DFT results

Calculations on rhombohedral CrF<sub>3</sub> (space group R-3c) with r2SCAN+U yield a bulk modulus of 45 GPa. Experimentally, it has a bulk modulus of 29.2 GPa.
With r2SCAN, we obtain for K2Ca4USi4O16 (space group P-1) a bulk modulus of 76 GPa.
Calculations on monoclinic Dy<sub>5</sub>SiS<sub>5</sub> (space group C2/m) with r2SCAN yield a bulk modulus of 76 GPa.
With r2SCAN+rVV10, we obtain for orthorhombic InSn<sub>2</sub>Bi (space group Pmmn) a bulk modulus of 54 GPa.
Calculations on hexagonal Hf<sub>4</sub>NbN<sub>5</sub> (space group P-6m2) with r2SCAN yield a bulk modulus of 285 GPa.
With r2SCAN+rVV10, we obtain for BiGe3Te6 (space group P-1) a bulk modulus of 25 GPa.
Calculations on Y16CrMo15O48 (space group P-1) with r2SCAN+U yield a bulk modulus of 187 GPa.
Calculations on cubic CeIrSi (space group P2<sub>1</sub>3) with r2SCAN yield a bulk modulus of 113 GPa.
With r2SCAN+rVV10, we obtain for trigonal Ga<sub>2</sub>Al<sub>4</sub>O<sub>9</sub> (space group P-3c1) a bulk modulus of 253 GPa.
With PBEsol, we obtain for Sc2HfN3 (space group P-3m1) a bulk modulus of 234 GPa.
With r2SCAN+rVV10, we obtain for tetragonal RuCdIn<sub>2</sub> (space group P4<sub>2</sub>/mnm) a bulk modulus of 95 GPa.
Calculations on kesterite Ag<sub>2</sub>ZnSiSe<sub>4</sub> with r2SCAN yield a bulk modulus of 57 GPa.
Calculations on Ag2HgSnTe4 (space group I-4) with r2SCAN+rVV10 yield a bulk modulus of 44 GPa.
Calculations on tetragonal BiCuOS (space group P4/nmm) with r2SCAN+rVV10 yield a bulk modulus of 101 GPa.
With r2SCAN+rVV10, we obtain for BiInSe2 (space group C2/m) a bulk modulus of 40 GPa.
Calculations on La5Cu4As4O4Cl2 (space group I4/mmm) with r2SCAN yield a bulk modulus of 84 GPa.